DFT results

crystal & symmetry & system & theory & density of states at the Fermi level [states/(eV atom)] \\
\hline
tetragonal Mo2N & No. 141 & substrate-free layer, 0.64 nm thick, parallel to the (100) plane, 3 atomic layers & RPBE on rescaled r2SCAN geometries & 0.872 \\